First-principles data

YZrRhCu (F-43m) by r²SCAN → ⟨q_Bader⟩(Y) 1.59 e, ⟨q_Bader⟩(Zr) 1.41 e, ⟨q_Bader⟩(Rh) -1.96 e, ⟨q_Bader⟩(Cu) -1.05 e
Ag3Zn4F12 (Im-3) by r²SCAN → ⟨q_Bader⟩(Ag) 0.97 e, ⟨q_Bader⟩(Zn) 1.53 e, ⟨q_Bader⟩(F) -0.75 e
Cs2VI5Cl (Cm) by r²SCAN+U+rVV10 → ⟨q_Bader⟩(Cs) 0.83 e, ⟨q_Bader⟩(V) 1.55 e, ⟨q_Bader⟩(I) -0.51 e, ⟨q_Bader⟩(Cl) -0.64 e
Sr2AgAu3Sb4 (P-4m2) by r²SCAN+rVV10 → ⟨q_Bader⟩(Sr) 1.47 e, ⟨q_Bader⟩(Ag) -0.13 e, ⟨q_Bader⟩(Au) -0.81 e, ⟨q_Bader⟩(Sb) -0.09 e
C14H16Ag2F6N6O8S2 (C2/m) by r²SCAN+rVV10 → ⟨q_Bader⟩(F) -0.67 e
TaNbP (Pnma) by r²SCAN → ⟨q_Bader⟩(Ta) 0.73 e, ⟨q_Bader⟩(Nb) 0.91 e, ⟨q_Bader⟩(P) -1.63 e
Y6TeSe2S3 (C2/m) by r²SCAN → ⟨q_Bader⟩(Y) 1.68 e, ⟨q_Bader⟩(Te) -1.45 e, ⟨q_Bader⟩(Se) -1.54 e, ⟨q_Bader⟩(S) -1.86 e
GdCuO2 (P63/mmc) by r²SCAN → ⟨q_Bader⟩(Gd) 2.15 e, ⟨q_Bader⟩(Cu) 0.54 e, ⟨q_Bader⟩(O) -1.34 e
Sr2CoPtO6 (P-1) by r²SCAN+U → ⟨q_Bader⟩(Sr) 1.63 e, ⟨q_Bader⟩(Co) 1.75 e, ⟨q_Bader⟩(Pt) 1.80 e, ⟨q_Bader⟩(O) -1.14 e
double perovskite Sr2MgReO6 by r²SCAN → ⟨q_Bader⟩(Sr) 1.64 e, ⟨q_Bader⟩(Mg) 1.76 e, ⟨q_Bader⟩(Re) 2.82 e, ⟨q_Bader⟩(O) -1.31 e
SrCa4Au5 (P4/mmm) by r²SCAN → ⟨q_Bader⟩(Sr) 1.34 e, ⟨q_Bader⟩(Ca) 1.39 e, ⟨q_Bader⟩(Au) -1.38 e
V3Rh5Pd (P63/mcm) by r²SCAN → ⟨q_Bader⟩(V) 1.26 e, ⟨q_Bader⟩(Rh) -0.65 e, ⟨q_Bader⟩(Pd) -0.51 e